First-principles data

Measurements on Hf0.5Zr0.5O2 (alloy, Pca21) find a static permittivity of 33.66 (at 100 kHz, 12 nm ALD ferroelectric film between TiN electrodes, annealed at 500 °C, from butterfly-shaped voltage sweep, capacitance-voltage). GGA-PBEsol gives ordered Hf0.5Zr0.5O2 in No. 115 (uniaxial strain ε = +1.2% along [001]) an ε(0) of 63.
In the lab, BN (cubic) shows a static permittivity of 7.1 (polycrystal, 298 K, hot-pressed compact of crystallites, infrared reflectivity oscillator analysis). GGA-PBE gives wurtzite BN an ε(0) of 7.
GGA-PBEsol gives Bi1 I1 O2 Sr1 in No. 63 an ε(0) of 14.
GGA-PBEsol gives Ga1 N3 Sc2 in No. 164 (+1% biaxial (0001) strain at constant perpendicular cell length) an ε(0) of 50.